DFT results

| Formula | Space group | Case | Theory | Result |
|---|---|---|---|---|
| H2CoO2 | P-3m1 | sheet, 2 layers | r2SCAN+rVV10 | density of states within about 0.2 eV of the Fermi level 1.001 states/eV per atom; spin polarisation near the Fermi level -100 %; largest spin moment on one atom 2.707 μB |
| Fe2CoPd3 | P4/mmm, No. 123 | (110) surface, 11.2 Å thick layer | DFT-r2SCAN | work function 4.61 eV |
| IrO3 | R-3c | neutral O interstitial, 32-atom cell, O-rich | DFT-PBEsol | formation energy 2.28 eV |
| CuAgAl2O4 | P2/m, No. 10 | - | MACE-MPA-0 (machine-learned potential) | volume 10.9 Å³ per atom |